First-principles data

formula	symmetry	functional	result
ZrRuSe	F-43m	PET-OMat-S (machine-learned potential)	minimum optical phonon frequency ω_min at the Γ point (imaginary modes negative) 174.7 1/cm
Pd2AuIn	P4/mmm	r²SCAN	elastic stiffness c13 131.1 GPa; elastic stiffness c33 206.0 GPa; elastic stiffness c44 75.73 GPa; VRH Poisson's ratio 0.337; longitudinal wave speed c_L in a polycrystal 4.200 km s⁻¹; transverse sound velocity v_t of the polycrystalline aggregate 2.082 km s⁻¹